MACE-MPA-0 (machine-learned potential) run on F6InMnV [P312] finished: B0 = 32 GPa
r2SCAN run on Al3CuRh2 [P4/mmm] finished: B0 = 184 GPa
HSE06 run on CaCuSr4 [P4/mmm] finished: B0 = 15 GPa
HSE06 run on Al5CuTi4 [P4/mmm] finished: B0 = 122 GPa
PET-OMAD-S (machine-learned potential) run on CS2Sc4Se [Imma], Imma configuration, 62% heteroatomic pairs finished: B0 = 110 GPa
r2SCAN run on Al5IrPt4 [P4/mmm] finished: B0 = 212 GPa
SevenNet-l3i5 (machine-learned potential) run on SbScSr [I4/mmm] finished: B0 = 42 GPa
MACE-MPA-0 (machine-learned potential) run on copper aluminum telluride [Ama2] finished: B0 = 48 GPa
MACE-MPA-0 (machine-learned potential) run on As2AuNa5 [R-3m] finished: B0 = 31 GPa
MACE-MPA-0 (machine-learned potential) run on AsIn3P2 [I-4m2] finished: B0 = 64 GPa
PET-OMat-S (machine-learned potential) run on Au2Ir3 [R-3m] finished: B0 = 231 GPa
r2SCAN run on Ir5InAl4 [P4/mmm] finished: B0 = 233 GPa
PET-OMat-S (machine-learned potential) run on AlCoMn [I4mm] (remark: doubtful: it relaxed to a cell whose proportions differ from the given one's by over 8%) finished: B0 = 130 GPa
PET-OMAD-S (machine-learned potential) run on CaCs2Cu2S4 [C2/m] finished: B0 = 33 GPa
r2SCAN run on FeKO6Ta2 [Fm-3m] (remark: not the ground state) finished: B0 = 227 GPa
PBEsol run on CoHf3Sb2Sc3 [P-62m] finished: B0 = 101 GPa
r2SCAN run on NbSi [Cmmm] finished: B0 = 173 GPa
PET-MAD-S 1.6 (machine-learned potential) run on AgCaPb2 [P4/nmm] finished: B0 = 41 GPa
SevenNet-l3i5 (machine-learned potential) run on CoNb5Ta4 [P4/mmm] finished: B0 = 185 GPa
PBEsol run on NaPRb2 [P63/mmc] finished: B0 = 16 GPa
PBEsol run on MgZnGa [P63/mmc] finished: B0 = 61 GPa
r2SCAN+D3(BJ) run on C14H8Te2 [P21/c] finished: B0 = 9 GPa
PET-OMat-S (machine-learned potential) run on Fe3Mn2Ni3Pt4 [P2/m] (remark: not the ground state) finished: B0 = 135 GPa
r2SCAN run on LuNiSi [I41md], lattice fixed to that of CeNiSi finished: B0 = 83 GPa
HSE06 run on HfS [P63/mmc] finished: B0 = 161 GPa
MACE-MPA-0 (machine-learned potential) run on Al3AuNb2 [R-3m], lattice fixed to that of Nb2NiAl3 finished: B0 = 249 GPa
MACE-MPA-0 (machine-learned potential) run on Pt8Li [I4/mmm], on the lattice of Pt8Cu finished: B0 = 209 GPa
PET-OMat-S (machine-learned potential) run on C3N3Ta4V2 [P3m1] finished: B0 = 315 GPa
PET-OMat-S (machine-learned potential) run on NiPtRu4 [P3m1] finished: B0 = 267 GPa
PET-OMat-S (machine-learned potential) run on Au2GdMg [Fm-3m], lattice fixed to that of GdAu2Li finished: B0 = 83 GPa
PET-OMAD-S (machine-learned potential) run on GaSe4V [Pnc2] finished: B0 = 75 GPa
PBEsol run on Ga2Pt2Zn [P-3m1] finished: B0 = 157 GPa